Computed values

1. shorted Hf₀.₅Zr₀.₅O₂-based FeCAP (Pca21 phase, (001) orientation) with CoSi₂(001) electrodes terminated by silicon, 8 cation planes thick, ordered alloy, fluorite-type CoSi2 strained to fit the film, abrupt single-domain model, polarization counted from cubic fluorite, with 1/2 O removed for each outermost cation at its top interface, polarized away from the top interface: PBEsol on r2SCAN+rVV10 geometries (remark: not checked against measurements; the electrode is strained by up to 5.1%) shift of the top interface's electron barrier from the stoichiometric interface's 0.20 eV
2. short-circuited Mo(110)/Pca2_1-Hf₀.₅Zr₀.₅O₂(001)/Mo(110) heterostructure, 8 cation planes thick, ordered alloy, bcc Mo strained to fit the film, single domain, polarization counted from cubic fluorite, with In in place of all the outermost cations and 1/2 O removed for each outermost cation at its top interface, polarized away from the top interface: PBEsol on r2SCAN+rVV10 geometries (remark: not checked against measurements; an interface reacted) shift of the top interface's electron barrier from the stoichiometric interface's 1.62 eV